First-principles data

Compound; Space group; System; Method; Remark; Result; lab value
orthorhombic indium oxide fluoride; Fddd, no. 70; Sn replacing In, substituted fraction x = 1/8; PBE; -; "a-axis lattice constant 7.221 Å; unit-cell edge length b 8.539 Å; c 10.41 Å; mean dopant-site bond length (CN = 6) 2.132 Å; change in cell volume per atom 1.404 %"; -
Ti₂CSn MAX phase; P6₃/mmc, no. 194; B replacing C, doped with 25% boron, biaxially strained by +1.6% in the ordered crystal's own (0001) plane; PBEsol; -; "a-axis lattice constant 3.190 Å; c 13.60 Å; mean dopant-site bond length (CN = 6) 2.181 Å; change in cell volume per atom 0.628 %"; -
orthorhombic Ge₃Si₅; Cmm2, no. 35; Ga replacing Si (site 2 of 3), 5% Ga-doped; PBE; -; "a-axis lattice constant 7.887 Å; unit-cell edge length b 7.905 Å; c 5.594 Å; mean dopant-site bond length (CN = 4) 2.447 Å; change in cell volume per atom 0.594 %"; -
Sc3Al2N5; Immm; -; r2SCAN; doubtful: it includes the strain energy of another functional's geometry; enthalpy of formation -1.83 eV per atom; -
monoclinic ZrTi₄N₅; C2/m, no. 12; Sn replacing Ti (site 2 of 2), substituted fraction x = 1/12; r2SCAN+rVV10; doubtful: it includes the strain energy of another functional's geometry; ΔE_sub 6.50 eV; -
KLaTiO4; P4/nmm; (100) surface, 9.5 Å film; r2SCAN+rVV10; -; surface energy per unit area 1.11 J/m^2; -
rhombohedral TaNb₅Fe₇; R3m, no. 160; -; PBEsol; -; atomic volume 13.5 A^3/atom; -
trigonal CdHgSTe(112̄0); P3m1, no. 156; t_film = 8.7 Å; PBEsol; -; ionization potential 5.49 eV; -
trigonal Ge₃Si; P3m1, no. 156; -; PBEsol; -; "a-axis lattice constant 7.935 Å; c 13.00 Å"; -
wurtzite indium(III) phosphide(112̄0); -; t_film = 14.7 Å; PET-MAD-S 1.6 (machine-learned potential); -; surface energy per unit area 0.65 J/m^2; InP (F-43m): surface energy = 0.86 J/m² ((110) face, fracture surface energy)
copper(3 1 1); -; t_film = 7.5 Å; r2SCAN; -; theoretical VBM–CBM gap 0.00 eV; bulk Cu (Fm-3m): band gap = 0 eV (a metal, no gap)
cubic cesium hexabromoselenate(IV); Fm3̄m, no. 225; Sr replacing Cs, substituted fraction x = 1/8; PBE; doubtful; theoretical width of the largest electronic gap close to E_F 1.455 eV; -